Calculated properties

MACE-MPA-0 (machine-learned potential) predicts that VSi (space group Cmmm) has a cell volume per atom of 13.0 A^3/atom.
MACE-MPA-0 (machine-learned potential) gives CeRhHg₂In₃ (space group P-4m2) an E_f of -0.33 eV atom⁻¹.
SevenNet-0 (machine-learned potential) predicts that B₄AlNAs₄ (space group R3m) has an E_f of -0.23 eV atom⁻¹.
GW (G0W0 from PBE) gives HfTi3O8 (space group P2/m) a calculated bandgap energy of 3.48 eV.
PBEsol predicts that a two-dimensional crystal of BaIn₂Te₄ has a calculated minimum direct band gap of 0.772 eV.
PBE predicts that BaSnZr₂O₆ (space group Pmm2) (biaxial ε∥ = -1.2%, (010) plane) (remark: doubtful) has a directionally averaged hole effective mass (harmonic mean) of 2.181 m₀.
rigid-ion Morse (force field) predicts that BaSrZr₂O₆ (space group Amm2) (+2.4% (100) biaxial strain, out-of-plane dimension fixed) (remark: doubtful) has an energy difference ΔE with respect to the unstrained lattice of 22.12 meV per atom and a mean in-plane stress σ∥ (positive = tensile) of 9.383 GPa.
LDA gives ordered W₀.₇₅Mo₀.₂₅O₃ (space group Cmmm) (shear strain of +4.5% between the [001] and [100] directions) an energy difference ΔE with respect to the unstrained lattice of 5.781 meV per atom and a shear stress τ of 3.041 GPa.
PBEsol gives LiMgH₂ (space group P4/mmm) (in the LiZnH₂ lattice) (remark: without LO-TO splitting) a highest phonon wavenumber at q = 0 (without LO–TO splitting) of 1814 cm⁻¹.
GFN1-xTB (tight binding) gives HfTi₆C₇ (space group R-3m) a cell volume per atom of 10.1 A^3/atom.
LDA predicts that a sheet of GaTe (+1% biaxial strain in its plane) has a CBM effective mass of 0.27 m₀.
PBE predicts that InGaAlP₃ (space group Cm) has a cell volume per atom of 22.5 A^3/atom.
PBEsol predicts that Rb4GaVF12 (space group P-3m1) has a bulk modulus B of 14 GPa.
r2SCAN gives Ta₃Mo₂VC₆ (space group Pm) (biaxial ε∥ = -4.5%, (100) plane) an electronic DOS in a window of about ±0.4 eV centered on the Fermi energy of 0.413 states/eV per atom.
PBEsol predicts that a two-dimensional crystal of Ge₂NBr has a calculated bandgap energy of 0.83 eV.
SevenNet-0 (machine-learned potential) predicts that a two-dimensional crystal of Sb₂Se₂Te (ε_biax = -1.5% in plane) has an energy difference ΔE with respect to the unstrained lattice of 2.346 meV per atom and a mean in-plane 2D stress (positive = tensile) of -0.834 N/m.